First-principles data

compound & theory & remark & ΔE$_{f}$ [eV atom⁻¹] \\
\hline
a-Ge$_{39}$Te$_{30.5}$Se$_{30.5}$ & r2SCAN+D3 & a learned potential made the glass & -0.061 \\
amorphous Al47Sc30Si23 oxide & r2SCAN meta-GGA & a learned potential made the glass & -3.235 \\
amorphous As34Si9Se39.9Te17.1 & r2SCAN+D3 & a learned potential made the glass & -0.071 \\
amorphous Si–Y–Al–Ti–O–N (25 at.% Si, 4.6 at.% Y, 3.2 at.% Al, 2.5 at.% Ti, 61.6 at.% O and 3.2 at.% N) & r2SCAN meta-GGA & a learned potential made the glass & -2.927 \\
amorphous 65.8SiO$_{2}$·19.5Y$_{2}$O$_{3}$·14.8Sc$_{2}$O$_{3}$ & r2SCAN meta-GGA & a learned potential made the glass & -3.339 \\
a-Si$_{7}$As$_{14}$S$_{79}$ & r2SCAN+D3 & a learned potential made the glass & -0.119 \\
amorphous As42Ge10Ga7Te41 & r2SCAN+D3 & a learned potential made the glass & 0.040 \\
a-As$_{57}$Te$_{38.7}$Se$_{4.3}$ & r2SCAN+D3 & a learned potential made the glass & 0.113 \\